DFT results

According to rev-vdW-DF2, Zr₂TiS₆ (P3̄1c) has a cell volume per atom of 21.2 Å³/atom.

At the r2SCAN meta-GGA level, V3In2 (R-3m) (at 2 GPa) shows a cell volume per atom of 16.1 Å³/atom.